Computed values

Task: estimate the PBE+D3(BJ) result for Ga2TeSe (P-6m2) (at 1 GPa).
Answer: relative change in volume ΔV/V0 -3.199 %

Q: What does PET-MAD-S 1.6 (machine-learned potential) give for AlSb (uniaxial ε_[110] = -2.4%, ε⊥ = 0)?
A: The strain energy is 4.904 meV atom⁻¹ and the stress along the uniaxial loading direction (positive for tension) is -2.263 GPa.